Computed values

Compound; Space group; Theory; Remark; SbNTe–SbNSe mixing energy (P21/c endmembers as reference) [meV atom⁻¹]
ordered SbNTe0.5Se0.5; P-1, #2; PBEsol+D3(BJ); doubtful: it includes the strain energy of another functional's geometry; 3.112